WTaHf3Si3N (2-1-11) (P-31m) by GGA-PBEsol => surface energy 2.59 J m-2
Ti8Ge15WO48 (1-10) (P1) by r2SCAN meta-GGA => surface energy 0.72 J m-2
As2O5 (C2/c), (100) surface by r2SCAN+rVV10 => surface energy 0.93 J m-2
CdSr2S2F2 (104) (P42/nmc) by r2SCAN meta-GGA => surface energy 0.60 J m-2